Computed values

DFT-r2SCAN run on Ca3N2 (C2/m, no. 12) finished: lattice constant a = 14.87 Å, lattice constant b = 3.777 Å, lattice constant c = 9.300 Å, density = 2.876 g/cm³, mean distance to the nearest neighbour = 2.380 Å, β of the conventional cell = 100.5 °; vs measured: Ca3N2 (β, pseudohexagonal): density = 2.67 g/cm³ (theoretical (X-ray) density)
rev-vdW-DF2 run on VNbMo6 (P4/mmm, no. 123) finished: volume = 15.5 Å³/atom